Computed values

At the ωB97M-V/SMD//B3LYP-D4 level, the aqueous oxidation of the Ge-H bond of GeH2(GeH3)-H (a cluster model of germanium) by peracetic acid with HF (3 further explicit waters, etchant at 1 mol/L, its parts already together, one-step oxidation) (remark: this method missed its lab check; B3LYP-D4 and ωB97M-V disagree, so the saddle may be misplaced; probably too high, as this functional overestimates saddles with a long O-O bond; ωB97M-V's barriers for Ge and SiGe are far above those from measured etch rates) shows a gas-phase electronic component of the free-energy barrier at 25 °C of 104.5 kJ mol⁻¹, a continuum solvation contribution to ΔG‡ at 25 °C of -13.8 kJ mol⁻¹, a ΔZPE‡ at 25 °C of -6.5 kJ mol⁻¹, a thermal enthalpy contribution to the Gibbs free energy of activation at 25 °C of 3.1 kJ mol⁻¹ and an entropy correction (-TΔS) to the Gibbs activation energy at 25 °C of 44.0 kJ mol⁻¹.
At the ωB97M-V/SMD//B3LYP-D4 level, breaking of the Zr–O bond in the ZrO2 model compound Zr(OH)3-OZr(OH)3 by ethanoic acid under aqueous conditions (3 further explicit waters, etchant at 1 mol/L, a path on which the metal first binds the new group) (remark: this method missed its lab check; the metal has fewer neighbors than in many solids, so may react far more easily than its film; the metal may hold too few waters; ωB97M-V's barriers on metals are below measured ones; forms with a further bridge, which can be much lower, were left out) shows a gas-phase electronic component of the free-energy barrier at 25 °C of 43.7 kJ mol⁻¹, a continuum solvation contribution to ΔG‡ at 25 °C of -0.8 kJ mol⁻¹, a ΔZPE‡ at 25 °C of 0.2 kJ mol⁻¹, a thermal enthalpy contribution to the Gibbs free energy of activation at 25 °C of -4.9 kJ mol⁻¹ and an entropy correction (-TΔS) to the Gibbs activation energy at 25 °C of 11.6 kJ mol⁻¹.
According to ωB97M-V/SMD//B3LYP-D4, HF-induced Si–O bond scission in Si(CH3)(OH)2–OSiH3 (low-k OSG cluster model) in water (2 further explicit waters, etchant at 1 mol/L, associative path) (remark: this method missed its lab check) has a gas-phase electronic component of the free-energy barrier at 25 °C of 5.9 kJ mol⁻¹, a continuum solvation contribution to ΔG‡ at 25 °C of 2.2 kJ mol⁻¹, a ΔZPE‡ at 25 °C of 7.3 kJ mol⁻¹, a thermal enthalpy contribution to the Gibbs free energy of activation at 25 °C of -4.7 kJ mol⁻¹ and an entropy correction (-TΔS) to the Gibbs activation energy at 25 °C of 59.0 kJ mol⁻¹.
According to ωB97M-V/SMD//B3LYP-D4, aqueous Si-Si bond cleavage of SiF2-Si by HF plus H3O⁺, ten-atom silicon cage capped with H, edge site, as on the (100) face (cluster model) (3 further explicit waters, etchant at 1 mol/L, its parts already together, associative path) (remark: this method missed its lab check; B3LYP-D4 and ωB97M-V disagree, so the saddle may be misplaced) has a gas-phase electronic component of the free-energy barrier at 25 °C of 100.6 kJ mol⁻¹, a continuum solvation contribution to ΔG‡ at 25 °C of -63.7 kJ mol⁻¹, a ΔZPE‡ at 25 °C of 1.2 kJ mol⁻¹, a thermal enthalpy contribution to the Gibbs free energy of activation at 25 °C of 1.0 kJ mol⁻¹ and an entropy correction (-TΔS) to the Gibbs activation energy at 25 °C of 54.0 kJ mol⁻¹.
According to ωB97M-V/SMD//B3LYP-D4, the cleavage of the Si-H bond of SiH2(GeH3)-H (a cluster model of SiGe) by OH⁻ with N(CH3)4⁺ in aqueous solution (3 further explicit waters, etchant at 1 mol/L, its parts already together, associative path) (remark: this method missed its lab check) has a gas-phase electronic component of the free-energy barrier at 25 °C of -34.0 kJ mol⁻¹, a continuum solvation contribution to ΔG‡ at 25 °C of 51.5 kJ mol⁻¹, a ΔZPE‡ at 25 °C of 1.5 kJ mol⁻¹, a thermal enthalpy contribution to the Gibbs free energy of activation at 25 °C of -1.8 kJ mol⁻¹ and an entropy correction (-TΔS) to the Gibbs activation energy at 25 °C of 51.3 kJ mol⁻¹.
According to ωB97M-V/SMD//B3LYP-D4, the breaking of the Ga-O bond in a cluster model of Ga2O3, GaCl2(H2O)-OGa(OH)2(H2O), on reaction with HCl in the aqueous phase (3 further explicit waters, etchant at 1 mol/L, its parts already together, a path on which the metal first binds the new group) (remark: this method missed its lab check; the metal has fewer neighbors than in many solids, so may react far more easily than its film; the metal may hold too few waters; ωB97M-V's barriers on metals are below measured ones; forms with a further bridge, which can be much lower, were left out) has a gas-phase electronic component of the free-energy barrier at 25 °C of 38.9 kJ mol⁻¹, a continuum solvation contribution to ΔG‡ at 25 °C of -11.0 kJ mol⁻¹, a ΔZPE‡ at 25 °C of 0.5 kJ mol⁻¹, a thermal enthalpy contribution to the Gibbs free energy of activation at 25 °C of -4.2 kJ mol⁻¹ and an entropy correction (-TΔS) to the Gibbs activation energy at 25 °C of 9.6 kJ mol⁻¹.
At the ωB97M-V/SMD//B3LYP-D4 level, the aqueous cleavage of the Zr-O bond of Zr(OSiH3)2(OH)-OSiH3 (a cluster model of a silicate of Zr) by OH⁻ (3 further explicit waters, etchant at 1 mol/L, hydrolysis) (remark: this method missed its lab check; the vibrations don't confirm a saddle; the metal has fewer neighbors than in many solids, so may react far more easily than its film; the metal may hold too few waters; ωB97M-V's barriers on metals are below measured ones; forms with a further bridge, which can be much lower, were left out) shows a gas-phase electronic component of the free-energy barrier at 25 °C of 57.9 kJ mol⁻¹, a continuum solvation contribution to ΔG‡ at 25 °C of -4.6 kJ mol⁻¹, a ΔZPE‡ at 25 °C of -2.2 kJ mol⁻¹, a thermal enthalpy contribution to the Gibbs free energy of activation at 25 °C of -2.8 kJ mol⁻¹ and an entropy correction (-TΔS) to the Gibbs activation energy at 25 °C of 5.3 kJ mol⁻¹.
At the ωB97M-V/SMD//B3LYP-D4 level, the aqueous-phase reaction GaF2(H2O)-NHGa(OH)2(H2O) + H2O2 breaking the Ga-N bond but not the O-O bond of H2O2 (cluster model of GaN) (3 further explicit waters, etchant at 1 mol/L, a path on which the metal first binds the new group) (remark: this method missed its lab check; the metal has fewer neighbors than in many solids, so may react far more easily than its film; the metal may hold too few waters; ωB97M-V's barriers on metals are below measured ones; forms with a further bridge, which can be much lower, were left out) shows a gas-phase electronic component of the free-energy barrier at 25 °C of 75.4 kJ mol⁻¹, a continuum solvation contribution to ΔG‡ at 25 °C of 1.7 kJ mol⁻¹, a ΔZPE‡ at 25 °C of -4.0 kJ mol⁻¹, a thermal enthalpy contribution to the Gibbs free energy of activation at 25 °C of 0.5 kJ mol⁻¹ and an entropy correction (-TΔS) to the Gibbs activation energy at 25 °C of -0.9 kJ mol⁻¹.
According to ωB97M-V/SMD//B3LYP-D4, the Si-O bond cleavage of cluster Si(CH2CH2CF3)(OH)2-OSiH3 (modelling a low-k film or a silane monolayer) by aqueous HF (3 further explicit waters, etchant at 1 mol/L, associative path) (remark: this method missed its lab check) has a gas-phase electronic component of the free-energy barrier at 25 °C of -0.1 kJ mol⁻¹, a continuum solvation contribution to ΔG‡ at 25 °C of -3.9 kJ mol⁻¹, a ΔZPE‡ at 25 °C of 10.0 kJ mol⁻¹, a thermal enthalpy contribution to the Gibbs free energy of activation at 25 °C of -1.8 kJ mol⁻¹ and an entropy correction (-TΔS) to the Gibbs activation energy at 25 °C of 57.7 kJ mol⁻¹.
According to ωB97M-V/SMD//B3LYP-D4, HF2⁻-mediated Ge–Si bond breaking with NH4⁺ participation in the SiGe model compound GeH2(OH)-SiH3 in water (3 further explicit waters, etchant at 1 mol/L, its parts already together, direct path with no adduct) (remark: this method missed its lab check; ωB97M-V's barriers for Ge and SiGe are far above those from measured etch rates) has a gas-phase electronic component of the free-energy barrier at 25 °C of 81.2 kJ mol⁻¹, a continuum solvation contribution to ΔG‡ at 25 °C of 14.6 kJ mol⁻¹, a ΔZPE‡ at 25 °C of 3.4 kJ mol⁻¹, a thermal enthalpy contribution to the Gibbs free energy of activation at 25 °C of 0.2 kJ mol⁻¹ and an entropy correction (-TΔS) to the Gibbs activation energy at 25 °C of 51.1 kJ mol⁻¹.
According to ωB97M-V/SMD//B3LYP-D4, the reaction of H3PO4 with the gallium silicate model compound Ga(OH)2(H2O)-OSi(OH)3 to break the Ga–O bond under aqueous conditions (3 further explicit waters, etchant at 1 mol/L, a path on which the metal first binds the new group) (remark: this method missed its lab check; the metal has fewer neighbors than in many solids, so may react far more easily than its film; the metal may hold too few waters; ωB97M-V's barriers on metals are below measured ones; forms with a further bridge, which can be much lower, were left out) has a gas-phase electronic component of the free-energy barrier at 25 °C of -71.5 kJ mol⁻¹, a continuum solvation contribution to ΔG‡ at 25 °C of 112.4 kJ mol⁻¹, a ΔZPE‡ at 25 °C of -9.9 kJ mol⁻¹, a thermal enthalpy contribution to the Gibbs free energy of activation at 25 °C of -1.2 kJ mol⁻¹ and an entropy correction (-TΔS) to the Gibbs activation energy at 25 °C of 0.8 kJ mol⁻¹.
According to ωB97M-V/SMD//B3LYP-D4, cleavage of the Y–O bond of Y(OH)2(H2O)–OSi(OH)3, a molecular model of yttrium silicate, by H2O2 in aqueous solution with retention of the O–O linkage (3 further explicit waters, etchant at 1 mol/L, a path on which the metal first binds the new group) (remark: this method missed its lab check; the metal has fewer neighbors than in many solids, so may react far more easily than its film; the metal may hold too few waters; ωB97M-V's barriers on metals are below measured ones; forms with a further bridge, which can be much lower, were left out) has a gas-phase electronic component of the free-energy barrier at 25 °C of 63.6 kJ mol⁻¹, a continuum solvation contribution to ΔG‡ at 25 °C of -28.1 kJ mol⁻¹, a ΔZPE‡ at 25 °C of -3.1 kJ mol⁻¹, a thermal enthalpy contribution to the Gibbs free energy of activation at 25 °C of -1.9 kJ mol⁻¹ and an entropy correction (-TΔS) to the Gibbs activation energy at 25 °C of 4.3 kJ mol⁻¹.